DFT-r2SCAN gives MgCuSn (space group P-62m) a field gradient Vzz (Mg) of 0.43 ×10²¹ V/m², a field gradient's asymmetry (Mg) of 0.02, a quadrupole coupling size (Mg) of 2.05 MHz, a highest NQR line (Mg) of 0.616 MHz, a field gradient Vzz (Sn) of -12.2 ×10²¹ V/m² and a field gradient's asymmetry (Sn) of 0.92.
DFT-r2SCAN predicts that Ir₂AgGa₂ (space group P4/mbm) has a nearest neighbours (Ir–Ga) of 2.53 Å and a nearest neighbours (Ir–Ag) of 2.79 Å.
r2SCAN shifted to the HSE06 gap predicts that Hg(AsF₆)Cl (space group C2) has an onset of direct absorption at 1 per μm of 3.93 eV, a calculated onset above band gap of 0.24 eV, an onset of direct absorption at 10 per μm of 4.39 eV, a direct absorption at 589 nm of 0.00 per μm and an efficiency of an ideal solar cell 0.5 μm thick by direct absorption of 0.1 %.
DFT-r2SCAN gives ScBeB4 (space group Pbam) a volume of 8.5 Å³/atom.